Computed values

| crystal | symmetry | theory | result |
|---|---|---|---|
| Ni2BiS | I-42d | DFT-r2SCAN | resistivity × MFP, worst axis 30.3 ×10⁻¹⁶ Ω m² |
| Fe5Ga | C2/m | DFT-r2SCAN | resistivity × MFP, worst axis 11.1 ×10⁻¹⁶ Ω m²; charge-current spin polarization Pj 63 % |
| ZrRh2 | P63/mmc | DFT-r2SCAN | resistivity × MFP, worst axis 23.5 ×10⁻¹⁶ Ω m² |
| Au2InSb | R-3m | DFT-r2SCAN | resistivity × MFP, worst axis 8.50 ×10⁻¹⁶ Ω m² |
| Mg3PtIn | C2/m | DFT-r2SCAN | resistivity × MFP, worst axis 25.6 ×10⁻¹⁶ Ω m² |
| Zr2AlGe | P21/m | DFT-r2SCAN | resistivity × MFP, worst axis 36.1 ×10⁻¹⁶ Ω m² |
| Gd2Pd6Si | R-3m | DFT-r2SCAN | resistivity × MFP, worst axis 25.0 ×10⁻¹⁶ Ω m²; charge-current spin polarization Pj -1 % |
| Mg2ZnAl3 | R-3m | DFT-r2SCAN | resistivity × MFP, worst axis 9.18 ×10⁻¹⁶ Ω m² |
| Ca2Pt2Ag | C2/c | DFT-r2SCAN | resistivity × MFP, worst axis 32.4 ×10⁻¹⁶ Ω m² |
| Ba2SrZn3 | P4/mmm | DFT-r2SCAN | resistivity × MFP, worst axis 21.2 ×10⁻¹⁶ Ω m² |
| LaAuSbS | R-3m | r2SCAN+rVV10 | resistivity × MFP, worst axis 312 ×10⁻¹⁶ Ω m² |
| Ca2Pt3Al | R-3m | DFT-r2SCAN | resistivity × MFP, worst axis 18.3 ×10⁻¹⁶ Ω m² |
| CaLaIr2Al | Imm2 | DFT-r2SCAN | resistivity × MFP, worst axis 33.5 ×10⁻¹⁶ Ω m² |
| PaOsSn | P-62m | DFT-r2SCAN | resistivity × MFP, worst axis 68.0 ×10⁻¹⁶ Ω m² |
| RuIr3Ga4 | Pmmm | DFT-r2SCAN | resistivity × MFP, worst axis 17.5 ×10⁻¹⁶ Ω m² |
| La2RhSi3 | P6/mmm | DFT-r2SCAN | resistivity × MFP, worst axis 35.9 ×10⁻¹⁶ Ω m² |
| Sr8PdGe2 | C2/m | DFT-r2SCAN | resistivity × MFP, worst axis 84.3 ×10⁻¹⁶ Ω m² |
| NdHg2 | P6/mmm | DFT-r2SCAN | resistivity × MFP, worst axis 17.2 ×10⁻¹⁶ Ω m² |
| Mg6AgZn | I4/mmm | DFT-r2SCAN | resistivity × MFP, worst axis 12.5 ×10⁻¹⁶ Ω m² |
| Sc3RuPt2 | P-3m1 | DFT-r2SCAN | resistivity × MFP, worst axis 9.78 ×10⁻¹⁶ Ω m² |
| Y4Rh3Cu | P4/mmm | DFT-r2SCAN | resistivity × MFP, worst axis 12.8 ×10⁻¹⁶ Ω m² |
| CaZn4Ge2 | P2/m | DFT-r2SCAN | resistivity × MFP, worst axis 18.1 ×10⁻¹⁶ Ω m² |
| In5Te3 | Cmcm | r2SCAN+rVV10 | resistivity × MFP, worst axis 54.6 ×10⁻¹⁶ Ω m² |
| Ti5In2Ga | I4/mmm | DFT-r2SCAN | resistivity × MFP, worst axis 43.6 ×10⁻¹⁶ Ω m² |